First-principles data

We ran r2SCAN+rVV10 on a random alloy of ZrTe1.5S1.5 (P21/m) and found that its average zirconium–tellurium nearest-neighbour (NN) separation is 2.95 Å, its average zirconium–sulfur nearest-neighbour (NN) separation is 2.78 Å, its mean separation between nearest-neighbor tellurium atoms is 2.73 Å, its average tellurium–sulfur nearest-neighbour (NN) separation is 2.43 Å and its mean separation between nearest-neighbor sulfur atoms is 2.08 Å.

We ran r2SCAN meta-GGA on a random alloy of Cu3As0.875Sb0.125Se4 (I-42m) and found that its average arsenic–selenium nearest-neighbour (NN) separation is 2.46 Å and its average antimony–selenium nearest-neighbour (NN) separation is 2.59 Å.

We ran r2SCAN+rVV10 on a random alloy of Cd0.625Zn0.375S (P63mc) and found that its average cadmium–sulfur nearest-neighbour (NN) separation is 2.52 Å and its average zinc–sulfur nearest-neighbour (NN) separation is 2.35 Å.

When a random alloy of PtSe1.257S0.743 (P-3m1) is calculated with r2SCAN+rVV10, the average platinum–selenium nearest-neighbour (NN) separation is 2.50 Å and the average platinum–sulfur nearest-neighbour (NN) separation is 2.41 Å.